1. zinc-blende GaAs [F-43m], vanadium (V, which isn't a vacancy) on Ga's site, charge 0, spin 1, about Td symmetry, nucleus: As with 3 Ga at 2.45 to 2.46 Å and 1 V at 2.47 Å, 2.47 Å from the atom with the most spin, mean of 4 alike: DD-PBE0 on HSE06 geometries (remark: the isotropic part lacks core polarization) isotropic ⁷⁵As hyperfine coupling a -43.9 MHz, axial ⁷⁵As hyperfine coupling b (A∥ = a + 2b) -7.48 MHz
2. hexagonal GaN, As-Fe pair (As_N–Fe_Ga), charge +2, spin 5/2, about Cs symmetry, nucleus: As with 1 Fe at 2.32 Å and 3 Ga at 2.35 to 2.42 Å, part of the defect, 2.32 Å from the atom with the most spin: DD-PBE0 on HSE06 geometries (remark: a state with opposed spins is lower; not HSE06's ground state; the isotropic part lacks core polarization) isotropic ⁷⁵As hyperfine coupling a 3.18 MHz, axial ⁷⁵As hyperfine coupling b (A∥ = a + 2b) 37.6 MHz